With DFT-r2SCAN, we obtain for Zr3Se (zirconium selenide) [P42/n, No. 86] a volume of 20.6 Å³ per atom.